When rock-salt SbY (space group Fm-3m) is calculated with derived from ABINIT (r2SCAN) and from the RPA on formation and cohesion (on r2SCAN's orbitals), the disagreement between the RPA's formation energy and the functional's is 0.017 eV per atom. When alpha-O3Rh2 is calculated with derived from VASP (r2SCAN) and from the RPA on formation and cohesion (on r2SCAN's orbitals), the disagreement between the RPA's formation energy and the functional's is 0.088 eV per atom. When fcc La is calculated with derived from VASP (r2SCAN) and from the RPA on formation and cohesion (on r2SCAN's orbitals), the disagreement between the RPA's formation energy and the functional's is 0.012 eV per atom. We ran derived from our DFT code (r2SCAN) and from the RPA on formation and cohesion (on r2SCAN's orbitals) on BiO2Sc2 (space group I4/mmm) and found that its disagreement between the RPA's formation energy and the functional's is 0.04 eV per atom. We ran derived from our DFT code (r2SCAN) and from the RPA on formation and cohesion (on r2SCAN's orbitals) on Ca2GaGeN (space group P2_1/m) and found that its disagreement between the RPA's formation energy and the functional's is 0.09 eV per atom. When PdAu3In (space group Cmcm) is calculated with derived from our DFT code (r2SCAN) and from the RPA on formation and cohesion (on r2SCAN's orbitals), the disagreement between the RPA's formation energy and the functional's is 0.019 eV per atom. We ran derived from our DFT code (r2SCAN) and from the RPA on formation and cohesion (on r2SCAN's orbitals) on HfN4Zr2 (space group I-42d) and found that its disagreement between the RPA's formation energy and the functional's is 0.109 eV per atom. When B5Ca2Ru3 (space group C2) is calculated with derived from VASP (r2SCAN) and from the RPA on formation and cohesion (on r2SCAN's orbitals), the disagreement between the RPA's formation energy and the functional's is 0.12 eV per atom.